First-principles data

Compound  Space group  System  Theory  Remark  Energy of formation [eV]  experiment
MgCdSn2O6  R3  neutral Cd vacancy, 40-atom cell, from the pure elements  PBE  -  5.36  -
Bi2SbTe3  P3m1  neutral antimony-on-bismuth antisite defect (Sb_Bi) (site 4 of 4), vs. pure elements, 36 atoms/cell  PBE+D3  doubtful: it includes the strain energy of another functional's geometry  0.00  -
alpha-germanium  -  neutral germanium vacancy (V_Ge), vs. pure elements, 32 atoms/cell  PBEsol  -  2.50  Ge (diamond cubic, Fd-3m): vacancy formation energy = 2 eV (approximate, charged vacancies, quenching)
CaPbB4C4  I422  neutral calcium self-interstitial (Ca_i), vs. pure elements, 40 atoms/cell  BLYP  doubtful: it includes the strain energy of another functional's geometry  2.43  -